Calculated properties

r²SCAN gives Cl6CsHfK (F-43m) an electronic permittivity by r2SCAN of 2.76.
r²SCAN+rVV10 gives SbTe (P-3m1) a net moment of 0.00 μB per atom.
r²SCAN+rVV10, from the optical spectrum predicts that Al4C5Zr2 (R-3m) has a plasma energy of the free electrons of 2.38 eV.
r²SCAN gives CaP4Sc4 (I4/mmm) an energy of formation of -1.49 eV per atom.